First-principles data

Within RPBE, the C dopant at a twin boundary on the (21-31) plane of hcp ruthenium (solute coverage 1.07 atoms/nm²) (remark: the same calculation in r2SCAN missed its lab check) is found to have a segregation energy from its most stable site in bulk Ru (negative if bound) (most stable site) of -1.27 eV.